First-principles data

SiC (P63mc), single Shockley stacking fault (3,1) on (0001), 4H polytype, Zhdanov numbers counted towards the Si face, under 2% compressive biaxial strain in the plane, repeated every 51 Å by HSE06 on r²SCAN geometries (remark: not checked against measurements; a shift away from the gap comes only from the repetition) → calculated bandgap narrowing 0.154 eV, ΔE$_{VBM}$ (E$_{VBM}$ minus that of the perfect crystal) -0.003 eV, E$_{CBM}$ − E$_{CBM}$(perfect crystal) -0.157 eV
AlAs (No. 216), (110) APB, offset in-plane from the ideal structure, fixed normal stress giving 3% compression along the normal, incl. work against it, fault separation d = 30 Å by TASK on r²SCAN geometries (remark: not checked against measurements) → calculated bandgap narrowing 0.696 eV, ΔE$_{VBM}$ (E$_{VBM}$ minus that of the perfect crystal) 0.598 eV, E$_{CBM}$ − E$_{CBM}$(perfect crystal) -0.098 eV